Calculated properties

lead zirconate titanate 50/50 (I4mm), (001) plane strained biaxially by -2.4%, remaining dimensions unchanged by PET-MAD-S 1.6 (machine-learned potential) => strain energy per atom 17.72 meV per atom, average of the two in-plane principal stresses (tension taken as positive) -9.283 GPa